{"formula": "clean C54 TiSi₂(001) surface", "case": "surface Ti atom (bonded to 8 Si, and to Cl and Mo of the adsorbate; 0.1 Å above the adsorbate-free surface's top heavy atom) beside reacted MoO2Cl2 (split into ClMoO2 (on Si and Ti) and Cl (on Ti)), at a coverage of 0.64/nm²", "xc": "PBEsol ΔSCF on r2SCAN+rVV10 geometries", "remark": "its lab check passed, but had no case like this; the thin slab distorts; the surface is metastable, as it has a lower form; other products may be lower", "Ti 2p3/2 chemical shift referenced to the substrate's own Ti 2p3/2 line [eV]": 0.58}
{"formula": "zinc-blende gallium phosphide", "sg": "F4̄3m, cubic", "case": "Alᵢ migration, path: the lowest for long-range travel, charge +3", "xc": "DFT-r2SCAN", "remark": "not checked against measurements", "activation energy for migration [eV]": 1.18, "pressure derivative of the migration barrier, dE_m/dP [Å³]": 0.5, "dE_m/dε for in-plane biaxial strain, (001) plane (ε > 0 in tension) [meV/%]": -3, "minimum strain derivative of the migration barrier over orientations, uniaxial stress along [110] (tensile strain positive) [meV/%]": -9, "max. dE_m/dε over orientations (uniaxial stress ∥ [110], tensile ε > 0) [meV/%]": 6}
{"formula": "bare m-WO₃(001) surface", "case": "ordered monolayer of the sulfonic acid C6H6O3S (R-SO3H → RSO3* + H*, R = phenyl, H* on a surface anion), areal density 3.69 nm⁻², 2-molecule supercell", "xc": "rev-vdW-DF2", "remark": "not checked against measurements; protons moved, so the layer isn't quite the equation's product", "average reaction energy per adsorbate (uncoated surface and gas as reference, negative = favourable) [eV]": -1.52, "reaction energy per unit area relative to the uncoated surface and gas-phase molecules (negative = favorable) [eV/nm²]": -5.6}
{"formula": "pristine TiN(100)", "case": "dicarbonyl(methylcyclopentadienyl)(nitrosyl)molybdenum adsorbed on a full inhibitor layer of acetylacetone (enol) (bound by Hacac → C5H7O2* + ½ H2; 3.4 per nm²), less one molecule per cell,, A = 1.78 nm², P = 10 Pa", "xc": "transition-state theory on optB88-vdW//r2SCAN+rVV10", "remark": "not checked against measurements; it binds more strongly between the inhibitors; with estimated vibrations", "log10 of the equilibrium fractional coverage of the molecular (non-dissociated) precursor state at 250 °C, ignoring its reactions": -8.0}
{"formula": "B2 CdY", "xc": "DFT-r2SCAN", "lattice parameter a [angstrom]": 3.737, "measured": "a = 3.719 Å (CsCl type, 298 K)"}
{"formula": "Zr (zirconium)", "sg": "P6₃/mmc, hexagonal", "case": "slip by 1/3[11̄00] on the (0001) plane, biaxially compressed by 2% in the plane", "xc": "DFT-r2SCAN", "remark": "not checked against measurements", "unstable SFE with out-of-plane relaxation only [mJ/m²]": 329, "fraction of the full slip at which the generalized stacking fault energy peaks, relaxed only along the normal": 0.7, "ideal shear strength (atoms relaxed only normal to the slip plane) [GPa]": 3.62, "γ-surface energy at the full slip vector, atoms relaxed only perpendicular to the slip plane [mJ/m²]": 268}
{"formula": "Mg on W's site in amorphous W2N", "case": "mean over sites", "xc": "RPBE on r2SCAN geometries", "remark": "not checked against measurements; a learned potential made the glass", "substitutional defect formation energy (bulk Mg and bulk W reservoirs) [eV]": 0.53}
{"formula": "bare Co(0001) surface", "case": "B atom (in B2H5; bonded to 3 H and B, and to 3 Co of the surface; one of 2 alike) of reacted B2H6 (split into B2H5 (on Co) and H (on Co)), at a coverage of 1.19/nm²", "xc": "r2SCAN on r2SCAN+rVV10 geometries", "remark": "other products may be lower", "Bader atomic charge q(B) in the electronic ground state [e]": 1.16, "B Bader charge (core-hole state, incl. hole charge) [e]": -0.49, "number of electrons gained by the adsorbate on core-hole formation from Bader analysis, which overestimates the charge transfer": 0.92, "difference between the highest and lowest initial-state B 1s shifts of like atoms [eV]": 0.08}
{"formula": "isolated neutral I–W atom pair", "case": "energies in the center-of-mass system, collision at zero impact parameter, lowest state found", "xc": "scalar-relativistic PBE0", "remark": "not checked against measurements", "r_min at 300 eV [angstrom]": 1.008, "r_min at 1000 eV [angstrom]": 0.751, "r_min at 3000 eV [angstrom]": 0.554}
{"formula": "InSb", "sg": "F-43m", "case": "Al on In's site at the intrinsic stacking fault on (111), charge 0", "xc": "r2SCAN (VASP)", "remark": "not checked against measurements; no larger than its uncertainty", "change in the fault energy per 1% of sites (of the In sites, estimated for a dilute random solution) [mJ/m²]": 0.1}
{"formula": "amorphous InGaZnO4 (cooled at 3 K/ps)", "case": "O atom (bonded to 1 In and 4 Zn; 3.44 Å from the defect) at an O vacancy holding one H (charge +1; as H on metal; the missing O was bonded to 2 In and 1 Zn; nearest metals Zn at 1.8 Å, In at 2.1 Å, In at 2.1 Å, Ga at 3.3 Å and Zn at 3.5 Å)", "xc": "LAK on r2SCAN geometries", "remark": "such values missed their lab check; a learned potential made the glass", "¹⁷O NMR quadrupolar coupling parameter C_Q [MHz]": -2.27}
{"formula": "reactant complex of the gas-phase ligand exchange Al(CH3CH(CH3)O)(CH3)2 + AlH3 → AlH(CH3)2 + AlH2(CH3CH(CH3)O)", "case": "singlet state", "xc": "ωB97X-D3(BJ)", "ΔS with respect to the free reactants at 298 K and 1 bar [J/(mol K)]": -177.1, "d(Al–Al) of the additional bond between the reactants [angstrom]": 2.57, "Al–Al Mayer bond order (additional bond between the reactants)": 0.29, "length of the extra carbon-aluminum bond connecting the two reaction partners [angstrom]": 2.11, "Mayer bond index of the additional C–Al bond joining the two reactants": 0.64, "Hirshfeld group charge Q of the atoms originating from the first reactant [e]": 0.07}
{"formula": "HfSiO₄ (hafnium silicate)", "sg": "I4₁/amd, tetragonal", "case": "phosphorus substituting for oxygen", "xc": "r2SCAN with HSE06 band edges", "remark": "a further charge may be stable; this method missed its lab check", "highest thermodynamically stable charge state [e]": 5, "minimum stable charge state [e]": -1}
{"formula": "electron-impact ion-pair formation from gas-phase IrH₂Cl giving IrHCl⁺ and H⁻", "xc": "CCSD(T)//ωB97X-D3(BJ)", "remark": "not checked against measurements", "0 K thermochemical limit for the reaction [eV]": 11.47}
{"formula": "oxygen vacancy (V_O) in the vicinity of the Al₂O₃/GaN(0001) interface", "case": "3.1 Å from the Ga-face GaN (0001) interface (interface 1) into the amorphous Al₂O₃, bonded to 3 Al", "xc": "DFT-HSE06", "remark": "one site in one model; a metastable level; this method missed its lab check", "Franck–Condon (vertical) charge transition level, +1 → 0, above the GaN valence band edge [eV]": 3.55, "structural relaxation energy after vertical charging, q = +1 to q = 0 [eV]": 1.08, "Franck–Condon (vertical) charge transition level, 0 → +1, above the GaN valence band edge [eV]": 1.07, "structural relaxation energy after vertical charging, q = 0 to q = +1 [eV]": 1.39, "ΔQ (+1/0) [amu^½ Å]": 2.7}
{"formula": "Ru(EtCp)2 adsorbed on fluorinated wurtzite ZnO(10-10), with 11.9 F per nm²", "case": "molecular adsorbate, areal density 0.50 nm⁻²", "xc": "r2SCAN+rVV10", "remark": "not checked against measurements; the surface is metastable, as it has a lower form; a bond of the surface opens", "adsorption energy E_ads (negative = exothermic) [eV]": -1.72}
{"formula": "a single Mo adatom at a close-packed step of W(110)", "xc": "RPBE", "remark": "the same calculation in r2SCAN+rVV10 missed its lab check on metal adatoms", "atomic adsorption energy at the ascending step edge, relative to the free atom (negative if bound) [eV]": -5.483}
{"formula": "β1-AlCu₃", "case": "r2SCAN-relaxed structure", "xc": "LAK", "remark": "the lattice has imaginary phonons at 295 K in one or more functionals", "areal ballistic conductance for transport normal to the (001) plane [×10¹⁵ S/m²]": 1.03, "areal ballistic conductance for transport normal to the (110) plane [×10¹⁵ S/m²]": 1.02, "areal ballistic conductance for transport normal to the (111) plane [×10¹⁵ S/m²]": 1.08}
{"formula": "OH* → H* + O* on Ir(111)", "xc": "optB88-vdW//rev-vdW-DF2", "remark": "the same calculation in rev-vdW-DF2 missed its lab check", "activation energy (E_a) relative to the adsorbed reactant state [eV]": 0.96}
{"formula": "dissociation of TaO₂I into TaOI and O in the gas phase", "xc": "PBE0-D3(BJ)//ωB97X-D3(BJ)", "remark": "not checked against measurements; a ground state's spin is unsure", "bond dissociation energy at 0 K [eV]": 6.82}
{"formula": "(110) surface of molybdenum with a 2×1 superstructure of oxygen in threefold hollows at half-monolayer coverage", "case": "Ru atom (in C8H8O2Ru; bonded to 4 C, and to O and 3 Mo of the surface) of reacted tricarbonyl(1,3-cyclohexadiene)ruthenium (split into C8H8O2Ru (on Mo and O) and CO (on Mo)), at a coverage of 0.89/nm²", "xc": "PBEsol ΔSCF on r2SCAN+rVV10 geometries", "remark": "its lab check passed, but had no case like this; its calibration, in a metal, may not carry over; other products may be lower; less sure for a transition metal in a compound", "ruthenium 3d5/2 electron binding energy below the Fermi level after calibration against a single experimental peak [eV]": 280.15}
{"formula": "isolated neutral B–Ag atom pair", "case": "lowest state found, E(AB) − E(A) − E(B)", "xc": "scalar-relativistic ωB97M-V", "remark": "not checked against measurements", "potential energy of interaction with the atoms 0.4 Å apart [eV]": 923.1, "potential energy of interaction with the atoms 0.45 Å apart [eV]": 673.3, "potential energy of interaction with the atoms 0.5 Å apart [eV]": 504.7, "potential energy of interaction with the atoms 0.6 Å apart [eV]": 296.1, "potential energy of interaction with the atoms 0.7 Å apart [eV]": 170.7, "potential energy of interaction with the atoms 0.8 Å apart [eV]": 98.24}
{"formula": "gaseous BO⁺", "case": "singlet, cation of: boron monoxide", "xc": "B2GP-PLYP-D3(BJ)//ωB97X-D3(BJ)", "S–T gap E_triplet − E_singlet (without ZPVE) [eV]": 0.47}
{"formula": "the reaction AlClI2* → AlClI* + I* on Al-terminated γ-TiAl(110)", "xc": "optB88-vdW//rev-vdW-DF2", "remark": "the same calculation in rev-vdW-DF2 missed its lab check; no saddle was found on the path", "energy of the highest point on the proposed path relative to the adsorbed reactant [eV]": 0.04, "top of the proposed energy profile, with the gas-phase reactant as the zero of energy [eV]": -2.17}